DFT results

According to HSE06, interstitial O near the interface of amorphous Al2O3 on amorphous SiO2 (2.0 Å into the amorphous Al2O3 from interface 1, bonded to 1 Al + 1 O at charge +1, bonded to 3 Al at charge -2) (remark: one site in one model; includes a wider rearrangement of the stack; not converged with the cell's size; its depth differs with its charge; this method missed its lab check) has a (0/-2) charge transition level above the VBM of amorphous Al2O3 of 1.56 eV, a conduction band minimum of amorphous Al2O3 minus the (0/-2) charge transition level of 3.88 eV, a (0/-2) charge transition level above the VBM of amorphous SiO2 of 2.08 eV and a conduction band minimum of amorphous SiO2 minus the (0/-2) charge transition level of 5.39 eV.